DFT results

Within SOGGA, Bi(S) in ordered CdS0.25Se0.25Te0.5 (I-42m, #121) (1/4 substitution) is found to have a computed gap between filled and empty levels of 0.000 eV. The neutral V<sub>Rh</sub> defect in Ca<sub>2</sub>RhPt<sub>3</sub> (R-3m, #166) (supercell size: 24 atoms, reference: pure elements) was studied in SevenNet-l3i5 (machine-learned potential), where its formation energy equals 0.88 eV. Within DFT (PBEsol), BiAsSe (1 1 0) (Pnma, #62) (3.5 Å thin film) is found to have a surface energy of 0.34 J/m2. Rb<sub>2</sub>AgVSe<sub>4</sub> (1 0 0) (Fddd, #70) (4.4 Å thin film) was studied in HSE06 hybrid DFT, where its computed band gap equals 1.25 eV.